Simulation summary

## low-density amorphous structure of InGaZnO$_4$ at 4.75 grams per cubic centimetre, Ga atom (bonded to 3 O; to 4 O without the defect; 2.47 Å from the defect) at an O vacancy (charge +2; the missing O was bonded to 1 Ga and 2 Zn; nearest metals Ga at 2.5 Å, Zn at 2.8 Å, Zn at 2.9 Å, In at 3.0 Å and Ga at 3.7 Å)
r2SCAN results
remark: such values missed their lab check; a learned potential made the glass
quadrupole coupling C_Q of ⁷¹Ga: 56.6 MHz
field-gradient asymmetry η: 0.49

## surface-fluorinated monoclinic HfO$_2$($\bar{1}$11) (F coverage: 18.3 atoms/nm²), reaction Hf* + 4 F* + CH3CN(g) → Hf vacancy + HfF4(CH3CN)(g) at a top Hf atom (originally bonded to already come out onto the surface, 6.3 Å from its site, and has 6 F), in a rebuilt form of the surface, 1.31 nm² cell
ωB97M-V//r²SCAN+rVV10 results
remark: not checked against measurements; the surface has many rebuilt forms, and lower ones may exist; the surface is metastable, as it has a lower form
overall reaction energy per atom removed: 2.12 eV

## wz-Al$_{0.67}$Sc$_{0.33}$N with a cation-site Y concentration of 16.7%, (0001) film at +1% biaxial strain, one quasi-random Al24Sc16Y8N48 cell
PBEsol results
remark: the same calculation in r2SCAN+rVV10 missed its lab check
electromechanical coupling kt²: 35.9 %

## bare Mo(110), surface Mo atom (bonded to 10 Mo, and to 2 Si of the adsorbate; 0.2 Å above the adsorbate-free surface's top heavy atom) beside the adsorbed product of the step Si2H6 → SiH3* + SiH3*, coverage 0.89 per nm²
r²SCAN ΔSCF on r²SCAN+rVV10 geometries results
remark: its lab check passed, but had no case like this; the product may have lower forms
core-level Mo 3d5/2 binding energy (from the Fermi level, calibrated to one measured line): 227.73 eV
core-level Mo 3d5/2 binding-energy shift (relative to the substrate's own line): -0.17 eV
initial-state part of the Mo 3d5/2 shift (relative to the substrate's own line): -0.15 eV
final-state (screening) part of the Mo 3d5/2 shift (relative to the substrate's own line): -0.02 eV

## V on Ta(100) in pseudomorphic registry
r²SCAN+rVV10 results
remark: this method missed its lab check on wetting
energy per atom to add monolayer 1 from the unstrained bulk metal (negative if it wets): -0.05 eV
energy per atom to add monolayer 2 from the unstrained bulk metal: -0.03 eV
energy per atom to add monolayer 3 from the unstrained bulk metal: 0.13 eV
change in surface energy from the first monolayer, against the bulk metal: -0.07 J/m²
binding energy per atom of the first monolayer against free atoms (positive if bound): 4.96 eV
energy per atom to bury the first monolayer under the substrate's top layer: 0.09 eV

## gas-phase reaction SiMe3(NMe2) + NH3 → SiMe2(NH2)(NMe2) + CH4
PBE0-D3(BJ) results
reaction enthalpy at 298 K: -62.0 kJ/mol
reaction entropy at 298 K and 1 bar: -8 J/(mol K)

## single K atom on suspended graphene with a one-ring pore (six C atoms removed) and O substituted at its 6 rim sites, where it lands
r²SCAN+rVV10 results
remark: this method missed its lab check
distance from the sheet's mid-plane: 0.01 Å

## cleavage of the Ge–H bond in the germanium cluster model GeH(GeH$_3$)F–H by HF in aqueous solution, 3 further explicit waters, etchant at 1 mol/L, associative path
r²SCAN-D4/SMD//B3LYP-D4 results
remark: this method missed its lab check
Gibbs energy of the reactant complex relative to the separated reactants (25 °C): 24.0 kJ/mol
Gibbs energy of the intermediate relative to the separated reactants (adduct, 25 °C): 37.3 kJ/mol
Gibbs energy of the second transition state relative to the separated reactants (Ge-H breaks and H transfer, 25 °C): 105.3 kJ/mol
Gibbs energy of the product complex relative to the separated reactants (25 °C): -3.4 kJ/mol